Simulation summary

Formula, Space group, System, Theory, Remark, Result
rubidium aluminum oxide (Rb3AlO3), C2/m, F_O center, a hydrogen-like model (on r2SCAN's band mass), a hydrogen-like estimate, HSE06 dopant donor ionization energy EC − ED 0.07 eV; HSE06 depth of the defect's deepest level from the nearer band edge 0.07 eV
lithium zirconium oxide (Li4ZrO4), Cmcm, F_O center, the study of a defect in HSE06 (with r2SCAN's lattice and size correction), -, HSE06 dopant donor ionization energy EC − ED 1.32 eV; HSE06 defect acceptor level above the VBM 5.47 eV; HSE06 depth of the defect's deepest level from the nearer band edge 1.32 eV
ScV7O19, R-3, Mo on V's site, the study of a defect in HSE06 (on r2SCAN+rVV10's structures), -, HSE06 dopant donor ionization energy EC − ED 1.29 eV; HSE06 depth of the defect's deepest level from the nearer band edge 1.29 eV
BeSiO3, Ibam, F_O center, the study of a defect in HSE06 (with r2SCAN's lattice and size correction), -, HSE06 dopant donor ionization energy EC − ED 2.76 eV; HSE06 defect acceptor level above the VBM 4.80 eV; HSE06 depth of the defect's deepest level from the nearer band edge 2.76 eV
BeAl2GeN4, I-4, Si_Al center, a hydrogen-like model (on r2SCAN's band mass), a hydrogen-like estimate, HSE06 dopant donor ionization energy EC − ED 0.07 eV; HSE06 depth of the defect's deepest level from the nearer band edge 0.07 eV
eulytine (Bi4Si3O12), -, F_O center, the study of a defect in HSE06 (with r2SCAN's lattice and size correction), -, HSE06 dopant donor ionization energy EC − ED 1.43 eV; HSE06 defect acceptor level above the VBM 3.96 eV; HSE06 depth of the defect's deepest level from the nearer band edge 1.43 eV
Bi2Be2SiO7, P-421m, Al_Be center, a hydrogen-like model (on r2SCAN+rVV10's band mass), a hydrogen-like estimate, HSE06 dopant donor ionization energy EC − ED 0.00 eV; HSE06 depth of the defect's deepest level from the nearer band edge 0.00 eV
CsNaLiAlO3, Cc, F on O's site, the study of a defect in HSE06 (on r2SCAN's structures), -, HSE06 dopant donor ionization energy EC − ED 0.08 eV; HSE06 depth of the defect's deepest level from the nearer band edge 0.08 eV